Computed values

Compound & Symmetry & System & Theory & Result \\
\hline
Sc2HfCu & - & (110) film, about 9 Å thick (on the ordered crystal's own axes), with Au for the outermost Cu & DFT-LDA & electron work function 3.12 eV \\
cubic Al8Ir4V3 & Pm-3m & neutral iridium monovacancy (v_Ir) (14-fold site), relative to the pure elements, supercell of 30 atoms & GGA-PBEsol & formation energy E_f 3.16 eV \\